Calculated properties

the gas-phase reaction AsMe2Et → AsMe2 + Et was studied in a collision-limit estimate on PBE0-D3(BJ) (remark: not checked against measurements), where its upper limit of log10 k∞ (k∞ in s⁻¹) at 200 °C equals -8.2, its upper limit of log10 k∞ (k∞ in s⁻¹) at 300 °C equals -3.4 and its upper limit of log10 k∞ (k∞ in s⁻¹) at 400 °C equals 0.0.

the intermediate in the aqueous cleavage of the Si-O bond of Si(SiH3)3-OH (a cluster model of silicon) by F⁻ (3 further explicit waters, etchant at 1 mol/L, associative path; at this point: adduct) was studied in B3LYP-D4/C-PCM, where its length of the Si–O bond to the leaving group equals 1.851 angstrom, its Si–F distance to the incoming group equals 1.863 angstrom and its new bond–leaving group bond angle equals 177 °.

gaseous BFCl2 (name: dichlorofluoroborane) was studied in ωB97M-V without VV10//ωB97X-D3(BJ), where its electric dipole moment equals 0.30 D and its orientationally averaged static electronic polarizability equals 6.27 Å^3.

Within PBEsol ΔSCF on r2SCAN+rVV10 geometries, a Cl atom (in Cl2MoO2; bonded to Mo, and to Ga of the surface) of reacted MoO2Cl2 (split into ClMoO2 (on Ga and N) and Cl (on Ga)) on pristine GaN (10-10) facet (surface coverage 1.01 nm⁻²) (remark: not checked against measurements; other products may be lower) is found to have a Cl 2p3/2 CLS vs. Mo-bonded Cl in gas-phase MoO2Cl2 of -2.63 eV.